Computed values

Br₆Li₂Mn [R3̄] by r2SCAN+U+rVV10 -> hole mass (in the ab plane) 2.9 m_e, hole mass (along c) 0.60 m_e